First-principles data

We ran ωB97M-V/SMD//B3LYP-D4 on Si-H bond cleavage in Si(GeH<sub>3</sub>)(SiH<sub>3</sub>)(OH)-H (SiGe cluster model) by aqueous HF<sub>2</sub>⁻ (3 further explicit waters, etchant at 1 mol/L, associative path) (remark: this method missed its lab check) and found that its Gibbs free energy of the reactant complex relative to the separated reactants at 25 °C is 19.2 kJ mol⁻¹, its Gibbs free energy of the first transition state (Si-F bond formation) relative to the separated reactants at 25 °C is 46.0 kJ mol⁻¹, its ΔG(separated reactants → intermediate adduct) at 25 °C is 33.3 kJ mol⁻¹, its G<sub>rel</sub> of the second TS (Si–H bond rupture with H transfer, 25 °C, zero at the isolated reactants) is 51.9 kJ mol⁻¹ and its Gibbs free energy of the product complex relative to the separated reactants at 25 °C is -65.5 kJ mol⁻¹.
When Si–O bond cleavage in Si(OH)<sub>2</sub>F-OSiH<sub>3</sub> (a cluster model of SiO<sub>2</sub>) by OH⁻ in aqueous solution (3 further explicit waters, etchant at 1 mol/L, associative path) is calculated with DLPNO-CCSD(T)/CBS//B3LYP-D4 plus ωB97M-V/SMD solvation (remark: this method missed its lab check), the Gibbs free energy of the reactant complex relative to the separated reactants at 25 °C is -24.8 kJ mol⁻¹, the ΔG(separated reactants → TS1) for Si-O formation with 2 H transfers at 25 °C is 34.0 kJ mol⁻¹, the ΔG(separated reactants → intermediate adduct) at 25 °C is -26.0 kJ mol⁻¹, the ΔG‡(TS2) with respect to the separated reactants for Si–O bond scission at 25 °C is 8.6 kJ mol⁻¹ and the Gibbs free energy of the product complex relative to the separated reactants at 25 °C is -21.4 kJ mol⁻¹.
We ran ωB97M-V/SMD//B3LYP-D4 on the aqueous cleavage of the Si-O bond of Si(CH=CH2)(OH)2-OSiH3 (a cluster model of a low-k film or a silane's monolayer) by HF2⁻ (3 further explicit waters, etchant at 1 mol/L, associative path) (remark: this method missed its lab check) and found that its Gibbs free energy of the reactant complex relative to the separated reactants at 25 °C is 14.2 kJ mol⁻¹, its Gibbs free energy of the first transition state (Si-F bond formation) relative to the separated reactants at 25 °C is 49.5 kJ mol⁻¹, its ΔG(separated reactants → intermediate adduct) at 25 °C is 36.8 kJ mol⁻¹, its ΔG<sub>TS2</sub> (Si-O breaking + H transfer, T = 25 °C, relative to the free reactants) is 46.2 kJ mol⁻¹ and its Gibbs free energy of the product complex relative to the separated reactants at 25 °C is 11.8 kJ mol⁻¹.
We ran r²SCAN-D4/SMD//B3LYP-D4 on the reaction of H<sub>2</sub>F<sub>3</sub>⁻ with GeH(GeH<sub>3</sub>)<sub>2</sub>-H (a germanium cluster model) in water that breaks the Ge–H bond (3 further explicit waters, etchant at 1 mol/L, direct path with no adduct) (remark: this method missed its lab check) and found that its Gibbs free energy of the reactant complex relative to the separated reactants at 25 °C is 29.1 kJ mol⁻¹, its free energy barrier measured from the isolated reactants at 25 °C for forming Ge–F and breaking Ge–H with H transfer is 122.4 kJ mol⁻¹ and its Gibbs free energy of the product complex relative to the separated reactants at 25 °C is 22.6 kJ mol⁻¹.
When silicon oxidation by aqueous H<sub>2</sub>O<sub>2</sub> in the cluster approximation (Si-Si bond of SiH(SiH<sub>3</sub>)F-SiH<sub>3</sub>) (3 further explicit waters, etchant at 1 mol/L, multistep oxidation) is calculated with PBE0-D3(BJ)/SMD//B3LYP-D4 (remark: this method missed its lab check), the Gibbs free energy of the reactant complex relative to the separated reactants at 25 °C is 24.3 kJ mol⁻¹, the ΔG(separated reactants → intermediate adduct) at 25 °C is 42.0 kJ mol⁻¹, the TS2 free energy relative to the sum of the isolated reactants (Si-O forms as Si-Si and O-O break with H transfer, T = 25 °C) is 63.1 kJ mol⁻¹ and the Gibbs free energy of the product complex relative to the separated reactants at 25 °C is -476.6 kJ mol⁻¹.
We ran ωB97M-V/C-PCM//B3LYP-D4 on HF<sub>2</sub>⁻-induced rupture of the Si–C bond of Si(CH<sub>2</sub>SiH<sub>3</sub>)<sub>2</sub>F-CH<sub>2</sub>SiH<sub>3</sub> (a molecular model of SiC or SiCO) in aqueous media (3 further explicit waters, etchant at 1 mol/L, direct path with no adduct) (remark: this method missed its lab check) and found that its Gibbs free energy of the reactant complex relative to the separated reactants at 25 °C is 31.8 kJ mol⁻¹, its Gibbs energy of the transition state relative to the separated reactants (Si-F forms, Si-C breaks and H transfer, 25 °C) is 166.0 kJ/mol and its Gibbs free energy of the product complex relative to the separated reactants at 25 °C is -66.7 kJ mol⁻¹.
We ran ωB97M-V/C-PCM//B3LYP-D4 on the aqueous oxidation of the Si-Si bond of SiH(SiH3)2-SiH3 (a cluster model of silicon) by HO2⁻ (3 further explicit waters, etchant at 1 mol/L, multistep oxidation) (remark: this method missed its lab check) and found that its Gibbs free energy of the reactant complex relative to the separated reactants at 25 °C is 23.0 kJ mol⁻¹, its Gibbs free energy of the first transition state (Si-O bond formation) relative to the separated reactants at 25 °C is 27.2 kJ mol⁻¹, its ΔG (separated reactants → intermediate, bond uncleaved, T = 25 °C) is 9.1 kJ mol⁻¹, its TS2 free energy relative to the sum of the isolated reactants (Si-O forms as Si-Si and O-O break with H transfer, T = 25 °C) is 34.1 kJ mol⁻¹ and its Gibbs free energy of the product complex relative to the separated reactants at 25 °C is -485.0 kJ mol⁻¹.
We ran PBE0-D3(BJ)/SMD//B3LYP-D4 on the aqueous cleavage of the Si-O bond of Si(OH)2F-OSiH3 (a cluster model of SiO2) by F⁻ (3 further explicit waters, etchant at 1 mol/L, associative path) (remark: this method missed its lab check) and found that its Gibbs free energy of the reactant complex relative to the separated reactants at 25 °C is 5.2 kJ mol⁻¹, its Gibbs free energy of the first transition state (Si-F bond formation) relative to the separated reactants at 25 °C is 27.2 kJ mol⁻¹, its ΔG(separated reactants → intermediate adduct) at 25 °C is 5.1 kJ mol⁻¹, its ΔG‡(TS2) with respect to the separated reactants for Si–O bond scission at 25 °C is 58.6 kJ mol⁻¹ and its Gibbs free energy of the product complex relative to the separated reactants at 25 °C is 15.4 kJ mol⁻¹.